Calculated properties

Within r²SCAN, TmPt₉Sn₂ (P-3m1, trigonal) is found to have a density of 18.22 g/cm³, an energy above competing phases of 10 meV/atom and a states at Fermi level of 0.44 per eV per atom. Hf18Si19 (P-4m2) was studied in DFT-LDA, where its shear modulus equals 99 GPa and its Young's modulus equals 248 GPa. ErCuW₂O₈ (P2/c, monoclinic) was studied in r²SCAN (remark: 4f levels left out), where its calculated band gap equals 1.1 eV. TiMoC2 (I41/amd) was studied in r²SCAN, where its bulk modulus equals 313 GPa. Within r²SCAN, Na₇Ir₈O₂₄ (R3, rhombohedral) is found to have a density of 6.88 g/cm³, an energy above competing phases of 18 meV/atom and a cohesive energy of 4.53 eV/atom. Within r2SCAN+rVV10, the (103) facet of CrB₂O₆ (I-42m, tetragonal) (no spin) (remark: may be polar) is found to have a surface energy of 0.4 J/m2. InTaO2 (P63/mmc) was studied in r2SCAN+rVV10, where its density equals 10.08 g/cm³, its energy above competing phases equals 122 meV/atom, its cohesive energy equals 6.25 eV/atom and its states at Fermi level equals 0.29 per eV per atom. The (001) surface of AgIn3P2Te2 (P-4m2) was studied in r2SCAN+rVV10, where its semilocal electron affinity equals 4.30 eV and its semilocal ionisation energy equals 4.77 eV. Within HSE, ThMo₆Se₃S₅ (R3, rhombohedral) is found to have a calculated band gap of 1.4 eV. The (101) facet of Bi₂B₃Br₃ (I4/mcm, tetragonal) was studied in r2SCAN+rVV10 (remark: perhaps lowered by a distortion), where its surface energy equals 0.2 J/m2. Ge2Se3S (I212121) was studied in HSE, where its calculated least direct gap equals 2.15 eV. La₈Ga₁₆O₃₅Se (Cm, monoclinic) was studied in r2SCANh, where its volume equals 14 Å³/atom. Mo₇MnGe₈Si₈ (I4mm, tetragonal) was studied in r²SCAN, where its volume equals 14 Å³/atom. Within r²SCAN, the (001) facet of HfGa (Cmcm, orthorhombic) is found to have a work function of 4.3 eV. The (110) facet of ZrRuIr₂ (P4/mmm, tetragonal) was studied in r²SCAN, where its work function equals 4.4 eV. pyrochlore lutetium stannate was studied in HSE, where its calculated least direct gap equals 4.42 eV. GaAl₂BC₃ (P6₃/mmc, hexagonal) was studied in HSE, where its calculated band gap equals 2.2 eV. Within r²SCAN, CaPdIn₂ (Cmcm, orthorhombic) is found to have a shear modulus of 29 GPa and a Young's modulus of 76 GPa. Within r²SCAN, Mg₂FeMoN₄ (Pc, monoclinic) is found to have a formation energy of -0.7 eV/atom. Within optB86b-vdW, Na₂MgSbBr (P-3m1, trigonal) is found to have a magnetic moment of 0.0 μB/atom. The (001) surface of Fe3Ni (P4/nmm) (slab: large) was studied in RPBE, where its adsorption energy of N by RPBE equals -0.03 eV, its adsorption energy of O by RPBE equals 0.44 eV and its adsorption energy of N less that of O by RPBE equals -0.47 eV. Within r²SCAN, CuGaPb₂ (I4/mcm, tetragonal) is found to have a volume of 23 Å³/atom. Within r2SCAN+rVV10, KMo₂SbSe (P-6m2, hexagonal) is found to have a magnetic moment of 0.0 μB/atom. Within a hydrogen-like model (on r2SCAN+rVV10's band mass), Ge on In's site in Mg3In2Sn3As8 (P-42m) (remark: a hydrogen-like estimate) is found to have a Ge's donor level below the conduction-band bottom of 0.01 eV and a defect's deepest level, from the nearer band edge of 0.01 eV.